DFT results

Mn2Rh3Sb(10-10) surface (P-3m1), 15.0 Å thick film by DFT (PBEsol) => mean density of states in a window of roughly ±0.2 eV centred on E_F 0.446 states/eV per atom, spin polarization near E_F 34.41 %, largest atomic spin magnetic moment 4.040 μB